Simulation summary

Formula & Symmetry & Functional & Volume per atom [Å^3/atom] \\
\hline
RbAgO2 & Pmmm & r2SCAN-L & 17.4 \\
NbPtS4 & P2/m & HSE06+D3(BJ) & 18.4 \\